Simulation summary

Within PBEsol, Zn_{Mg} (13-fold site) in Mg4CuIn (C2/c, no. 15) (1 in 16) is found to have a substitutional energy of 0.38 eV. Pt substituting for Ta (site 1 of 3) in Ta5Si3 (Fmmm) (1 in 20) was studied in optPBE-vdW (remark: doubtful: it includes the strain energy of another functional's geometry), where its substitutional energy equals 0.62 eV. Within r2SCAN+D3(BJ), Au_{Se} (site 2 of 2) in GaSe (P-6m2, no. 187) (1 in 16) (remark: doubtful) is found to have a substitutional energy of 2.64 eV. Within r2SCAN, I_{Te} (site 2 of 2) in Nb2Te (C2/m, no. 12) (1 in 12) is found to have a substitutional energy of 1.07 eV. Within MACE-MPA-0 (machine-learned potential), W_{Zr} in ZrPd7As2 (I4/mmm, no. 139) (1 in 5) is found to have a substitutional energy of 3.51 eV. Within HSE06, Cl_{S} in lautite (CuAsS) (1 in 8) is found to have a substitutional energy of 0.71 eV. Within r2SCAN-L, B_{Be} in BeCdSe2 (Pmn21, no. 31) (1 in 8) (remark: doubtful: it includes the strain energy of another functional's geometry) is found to have a substitutional energy of 3.75 eV. As_{Se} (next to 4 Zn) in MgZn2SSe2 (Imm2, no. 44) (1 in 10) was studied in MACE-MPA-0 (machine-learned potential), where its substitutional energy equals 1.59 eV. Within HSE06, W substituting for Sc in ScZn2 (P-62m) (1 in 9) is found to have a substitutional energy of 2.80 eV. N substituting for P (site 1 of 8) in Ga3Al3B2P8 (R3m) (1 in 24) was studied in PET-OMat-S+D3(BJ) (machine-learned potential), where its substitutional energy equals 0.29 eV. Within LDA, In substituting for Sn in Mg9GaSn2 (P4/mmm) (1 in 8) (remark: doubtful: it includes the strain energy of another functional's geometry) is found to have a substitutional energy of 0.25 eV. Na_{Zn} in ilmenite-type ZnSnO3 (R-3, no. 148) (1 in 8) was studied in r2SCAN+D3(BJ)-ATM, where its substitutional energy equals 1.66 eV. Within TM, Ti_{Zr} in ZrAu2Al (Fm-3m, no. 225) (1 in 8) (remark: doubtful: it includes the strain energy of another functional's geometry) is found to have a substitutional energy of 0.38 eV. B substituting for Ge in Zn2GeO4 (I41/amd) (1 in 4) was studied in vdW-DF2, where its substitutional energy equals 1.27 eV. Within PET-OMat-S (machine-learned potential), Zn_{Si} in Ba2PtSi (Amm2, no. 38) (1 in 8) is found to have a substitutional energy of 0.76 eV. Within PET-OMat-S+D3(BJ) (machine-learned potential), I_{Cl} in Cs2AgAuCl2Br4 (I4/mmm, no. 139) (1 in 8) is found to have a substitutional energy of 0.65 eV.